{"formula": "CaCu₃O₄ (calcium copper oxide)", "sg": "P2/m, #10", "xc": "r2SCAN+U", "magnetic moment per atom [μB/atom]": 0.00}
{"formula": "Cu₃PdP₄O₁₄", "sg": "P1̄, #2", "xc": "r2SCAN+rVV10", "magnetic moment per atom [μB/atom]": 0.00}
{"formula": "Cu4Fe2O5", "sg": "Pc", "xc": "r2SCAN+U", "magnetic moment per atom [μB/atom]": 0.00}
{"formula": "Y₃InN₄ (yttrium indium nitride)", "sg": "Cmmm, #65", "xc": "r2SCAN", "magnetic moment per atom [μB/atom]": 0.00}
{"formula": "ZrMn2Be3", "sg": "P6/mmm", "xc": "r2SCAN", "magnetic moment per atom [μB/atom]": 0.00}
{"formula": "tricobalt boride", "sg": "Cmcm, #63", "xc": "r2SCAN", "magnetic moment per atom [μB/atom]": 1.08, "experiment": "Co3B (Fe3C type, Pnma): saturation moment per atom = 0.84 μB (bulk magnetic measurements)"}
{"formula": "Nowotny–Juza CdLiP", "xc": "r2SCAN", "magnetic moment per atom [μB/atom]": 0.00}
{"formula": "intermetallic TaNi₉Ga₂", "sg": "P4/mmm, #123", "xc": "r2SCAN", "remark": "the magnetic order is undecided", "magnetic moment per atom [μB/atom]": 0.07}
{"formula": "NiMo₂O₇ (nickel molybdenum oxide)", "sg": "P2₁/c, #14", "xc": "r2SCAN+U+rVV10", "magnetic moment per atom [μB/atom]": 0.00}
{"formula": "intermetallic InAlSn", "sg": "Imm2, #44", "xc": "r2SCAN", "magnetic moment per atom [μB/atom]": 0.00}
{"formula": "Ca₂Au₂O₃ (calcium gold oxide)", "sg": "Pmm2, #25", "xc": "r2SCAN", "magnetic moment per atom [μB/atom]": 0.00}
{"formula": "GaC (gallium carbide)", "sg": "P3̄m1, #164", "xc": "r2SCAN+rVV10", "magnetic moment per atom [μB/atom]": 0.00}
{"formula": "TaGa₂Ge₂ (tantalum gallium germanide)", "sg": "C2, #5", "xc": "r2SCAN", "magnetic moment per atom [μB/atom]": 0.00}
{"formula": "Li₂FeO₃ (lithium iron oxide)", "sg": "C2/m, #12", "xc": "r2SCAN+U", "magnetic moment per atom [μB/atom]": 0.00}
{"formula": "NbNi₃P₃ (niobium nickel phosphide)", "sg": "Amm2, #38", "xc": "r2SCAN+rVV10", "magnetic moment per atom [μB/atom]": 0.00}
{"formula": "BaRu₂O₅ (barium ruthenium oxide)", "sg": "Cmmm, #65", "xc": "r2SCAN", "magnetic moment per atom [μB/atom]": 0.00}
{"formula": "MnGa2Si3", "sg": "Cm", "xc": "r2SCAN", "remark": "the magnetic order is undecided", "magnetic moment per atom [μB/atom]": 0.14}
{"formula": "Zn4SbAsI2", "sg": "I-4", "xc": "HSE06", "magnetic moment per atom [μB/atom]": 0.00}
{"formula": "YAlAs2", "sg": "Pmn21", "xc": "r2SCAN+rVV10", "magnetic moment per atom [μB/atom]": 0.00}
{"formula": "inverse spinel copper(II) ferrite", "sg": "Imma, #74", "xc": "r2SCAN+U", "magnetic moment per atom [μB/atom]": 0.14, "experiment": "CuFe2O4 (spinel, Fd-3m): saturation moment per atom = 0.186 μB (0 K)"}
{"formula": "Fe6Pd", "sg": "I4/mmm", "xc": "r2SCAN", "magnetic moment per atom [μB/atom]": 2.44}
{"formula": "NdYFe2B2", "sg": "P4mm", "xc": "r2SCAN", "remark": "4f moments left out; the magnetic order is undecided", "magnetic moment per atom [μB/atom]": 0.56}
{"formula": "InPaO4", "sg": "P21212", "xc": "r2SCAN", "magnetic moment per atom [μB/atom]": 0.00}
{"formula": "intermetallic Fe₃Sn₇", "sg": "Im3̄m, #229", "xc": "r2SCAN", "magnetic moment per atom [μB/atom]": 0.00}